The etch step (*O)3SiBr + HF(g) → (*O)3SiF + HBr(g) (HF replacing Br) on hydroxylated α-cristobalite SiO$_{2}$(101) (4.9 OH/nm², single silanols) (supercell cross-section 1.63 nm²) was studied in transition-state theory on r2SCAN+rVV10 (remark: this method missed its lab check on barriers), where its base-10 logarithm of the reaction rate in s⁻¹ per unoccupied site, starting from the gaseous reactant at 1 Torr and 25 °C equals -14.4, its base-10 logarithm of the reaction rate in s⁻¹ per unoccupied site, starting from the gaseous reactant at 1 Torr and 250 °C equals -7.2, its base-10 logarithm of the reaction rate in s⁻¹ per unoccupied site, starting from the gaseous reactant at 1 Torr and 600 °C equals -3.3, its log10 k (k in s⁻¹, reaction from the adsorbed state, 25 °C) equals -12.9, its log10 k (k in s⁻¹, reaction from the adsorbed state, 250 °C) equals -2.0 and its log10 k (k in s⁻¹, reaction from the adsorbed state, 600 °C) equals 3.8. An In atom (bonded to 6 O; 2.96 Å from the defect) at interstitial H (charge -1; as a hydroxyl; nearest metals Ga at 2.3 Å, Zn at 2.5 Å, Zn at 2.6 Å, In at 3.0 Å and Zn at 3.1 Å) in a-InGaZnO$_{4}$ (cooling rate 3 K/ps) was studied in LAK on r2SCAN geometries (remark: such values missed their lab check, which had only other elements; a learned potential made the glass; it may ionize in a larger cell; metals trap two of the electrons, and in HSE06 such forms are almost never as stable as charge +1), where its C_Q (e²qQ/h) of ¹¹⁵In equals -245 MHz. Within optB88-vdW//rev-vdW-DF2, the reaction SiI2N(C(CH3)(NCH3))(CH3)* → SiIN(C(CH3)(NCH3))(CH3)* + I* on Sc/Si-terminated ScSi(010) (axes c < a < b) (remark: not checked against measurements; the program warned about an electronic state) is found to have a reaction energy for separately adsorbed reactants and products of -1.81 eV. Within PBEsol + Kubo-Greenwood, randomly distributed Al_Ta substitutional defects in TaN (P$\bar{6}$m2) (c = 2.9/100 per lattice site, or 6% relative to Ta sites only, static ions, directional average) (remark: not checked against measurements; over 15% unsure, as the sampled cells differ; unreliable and perhaps mostly an artifact, as the method gives even the perfect crystal a sizable resistivity; the host has few or slow carriers, so it may be off severalfold) is found to have a residual resistivity ρ$_{0}$ of 404 μΩ·cm and a residual electrical resistivity normalized by defect concentration of 140 μΩ cm per % of sites.